DFT results

LDA gives VS2 (R3m) (at a pressure of 0.5 GPa) a density of states within about 0.2 eV of the Fermi level of 0.800 states/eV per atom, a mean Fermi velocity of 2.031 10⁵ m/s, a spin polarisation near the Fermi level of -24.60 % and a largest spin moment on one atom of 0.498 μB.